Crystal; Symmetry; Case; Method; Remark; Result
NaCd2InSeS3; #8; -; hybrid DFT (HSE06); -; mean atomic volume 27.0 A^3/atom
In3Ga2AsSb4; #160; -; hybrid DFT (HSE06); -; mean atomic volume 31.2 A^3/atom
Tl4IrO4; #12; -; DFT (r2SCAN); -; mean atomic volume 21.4 A^3/atom
W3Te5S; Cm; -; rVV10; -; E_f -0.11 eV atom⁻¹
SrCaS4; #13; -; MACE-MPA-0 (machine-learned potential); -; E_f -1.33 eV atom⁻¹
Ni4AuIn3; #123; -; DFT (r2SCAN); -; average DOS within approximately ±0.2 eV of the Fermi level 0.511 states/eV per atom
Y2SH4; #166; -; PET-OMat-S+D3(BJ) (machine-learned potential); -; softest optical mode frequency at q = 0 (negative if unstable) 115.7 cm^-1
TiNbSi2; #71; -; DFT (PBEsol); -; "νH 0.309; vL (polycrystal) 6.763 km/s; vt (polycrystal) 3.558 km/s; Debye temperature from elastic wave velocities 481.9 K"
PdCuSc2; #225; keeping the PdCuAl2 lattice; DFT (r2SCAN); -; "average DOS within approximately ±0.2 eV of the Fermi level 0.595 states/eV per atom; Fermi-surface average of vF 5.581 10⁵ m/s"
Ti4GaSiN2; #187; -; DFT-LDA; doubtful: it includes the strain energy of another functional's geometry; E_f -1.48 eV atom⁻¹
PdInNiSn2; P3m1; -; hybrid DFT (HSE06); -; softest optical mode frequency at q = 0 (negative if unstable) 57.61 cm^-1
ScLiZnAl; #216; -; hybrid DFT (HSE06); -; softest optical mode frequency at q = 0 (negative if unstable) 199.1 cm^-1
Al2PSb; #156; P = 1 GPa; DFT (r2SCAN); -; "lattice constant a 4.081 Å; c-axis lattice parameter 6.760 Å; crystal density 3.520 g/cc; mean nearest-neighbour (NN) spacing 2.444 Å; minimum distance from P to its nearest neighbors 2.370 Å; largest P–ligand distance in the first coordination shell 2.452 Å"
Cu2ZnPbSe4; #82; P = 2 GPa; PET-OMat-S (machine-learned potential); -; mean atomic volume 23.8 A^3/atom
Sc2AgCu; #63; -; AM05; -; E_f -0.24 eV atom⁻¹
Sc2MnAgC; #123; +0.5% [001] uniaxial strain; DFT (PBEsol); -; "average DOS within approximately ±0.4 eV of the Fermi level 0.721 states/eV per atom; frequency of the highest optical mode at Γ in the computed cell 734.2 cm^-1; maximum atom-resolved spin moment 2.124 μ_B; E_strain 0.213 meV/atom; uniaxial stress (+ tensile, − compressive) 1.173 GPa"